Within rev-vdW-DF2, the reaction HCOOH* → HCO* + OH* on Mo(321) (remark: not checked against measurements) is found to have a reaction energy (each species adsorbed separately) of -1.83 eV.

θ-CuAl₂(001), Al-terminated: cyclo[CH₂CH₂CH₂CH₂CH₂CH₂CH₂CH₂]* → cyclo[CH₂CH₂CH₂CH₂CH₂CH₂CH₂CH]* + H* was studied in r2SCAN+rVV10//rev-vdW-DF2 (remark: not checked against measurements), where its reaction energy (each species adsorbed separately) equals 0.45 eV.